Simulation summary

hybrid DFT (HSE06) predicts that Li$_{2}$MgGeS$_{4}$ (space group I$\bar{4}$) has a phonon thermal conductivity in the direction of highest conductivity at 300 K from HSE06 Boltzmann transport calculations of 12.34 W m⁻¹ K⁻¹.

hybrid DFT (HSE06) predicts that Mg$_{2}$GaSbO$_{6}$ (space group R3) has a computed E$_{g}$^dir of 5.34 eV, a computed SOC-corrected band gap of 5.14 eV, a density of 5.31 g/cm^3 and a signed distance to the hull of all other phases (positive above) of -1 meV per atom.

Boltzmann equation in the hybrid HSE06, with Sr's mass set to 40.1 gives SrPtO$_{3}$ (space group Cmcm) (temperature: 300, mass of: Sr, mass: 40.1) a HSE06 Boltzmann-transport mean phonon thermal conductivity at 300 K with mass substitution on one element of 31.08 W m⁻¹ K⁻¹, a largest eigenvalue of the κ$_{l}$ tensor at 300 K (Peierls–Boltzmann equation, HSE06, mass of one species rescaled) of 56.92 W m⁻¹ K⁻¹, a lattice thermal conductivity along the least conductive direction at 300 K (BTE, HSE06, atomic mass of one element changed) of 12.65 W m⁻¹ K⁻¹, a ratio of maximum to minimum directional lattice thermal conductivity at 300 K from the Boltzmann transport equation with HSE06 and a modified atomic mass for one element of 4.50, a mean lattice thermal conductivity κ$_{l}$ at 300 K from HSE06 Boltzmann transport, with all elements monoisotopic and one assigned a different mass of 31.37 W m⁻¹ K⁻¹ and a mean relative phonon linewidth at 300 K (BTE, HSE06, one element's mass changed) of 0.65 %.

DFT (r2SCAN) gives TiO (space group P-62m) a density of 5.17 g/cm^3, a signed distance to the hull of all other phases (positive above) of -70 meV per atom, a cohesive energy of the solid of 6.57 eV/atom and a total density of states (TDOS) at E$_{F}$ of 0.09 per eV per atom. In experiments on TiO (B1, Fm-3m), the density is 4.98 g/cm³ (298 K). In experiments on TiO (phase not stated), the cohesive energy is 6.4197 eV per atom (atomisation enthalpy at 298 K).

DFT (r2SCAN) gives δ-WC a bulk modulus K of 404 GPa. Experimentally, it has a bulk modulus of 384 GPa (WC type).

linear response in r2SCAN gives Ti$_{4}$NbGe$_{3}$ (space group P$\bar{3}$1m) (spin-orbit: if heavy) an electron-phonon mass enhancement parameter λ at the r2SCAN level, after any spin-orbit coupling correction of 0.40.

hybrid DFT (HSE06) predicts that WCl$_{4}$ (space group C2/m) has a computed energy gap of 1.07 eV.

r2SCAN, for the best-conducting or the mean polarisation predicts that Fe$_{6}$CoAl (space group P4/mmm) (remark: above a zero of ε1 at 6.36 eV that is too damped to count) has a lowest plasmon excitation energy (polarization-averaged or polarized along the best-conducting direction) of 16.74 eV.